Computed values

| Compound | System | Functional | Remark | Result |
|---|---|---|---|---|
| amorphous SiO2 with 4.1 OH per nm² | band of the twist of CH2 bonded to C and Si (mixed with the rock of CH3 bonded to C; the higher in wavenumber of 2 such; one mode per cell) at the reacting site after the step O-H* + Si(nPr)Cl3 → O-Si(nPr)Cl2* + HCl, 1.5 nm² cell | PBEsol | such values missed their lab check in r2SCAN+rVV10; one small patch, and a learned potential made the glass; the product may have lower forms | harmonic wavenumber 1179 cm-1 |
| clean (2 × 1) Si(001) surface | band of the antisymmetric Si-H stretch of SiH2 bonded to two Ge (one mode per cell) at the reacting site after the step SiH2(g) → SiH2* (at neighbouring atoms of two dimers in one row (bare Ge and bare Ge)), lateral cell size 2.4 nm² | r2SCAN+rVV10 | the product may have lower forms | harmonic wavenumber 2181 cm-1; anharmonic wavenumber (Morse estimate) 2100 cm-1; harmonic wavenumber with D in place of H 1577 cm-1 |